{"formula": "nitrided SiO2 on the polar faces of 4H-SiC", "case": "O vacancy (charge +2; 2.0 Å into the amorphous SiO2 from the interface at the Si face (0001) of 4H-SiC; nearest its centre are O at 1.6 Å, Si at 1.9 Å and C at 2.2 Å) in a stack", "xc": "PBEsol on HSE06 geometries", "remark": "atoms' shifts narrowly missed their lab check; one small model of the interface; atoms move off their sites", "defect-induced initial-state C 1s CLS of a single atom at 3.4 Å from the centre of the defect [eV]": 0.73, "initial-state Si 2p core-level shift (CLS) in binding energy due to the defect for a single atom at 3.6 Å from its centre (lower in value of 2 inequivalent sites there) [eV]": 0.52, "defect-induced Si 2p core-level binding energy shift (initial-state approximation, single atom at 3.6 Å from the defect centre, higher-valued of 2 groups there) [eV]": 0.87, "defect-induced initial-state C 1s CLS of a single atom at 3.8 Å from the centre of the defect [eV]": 1.10}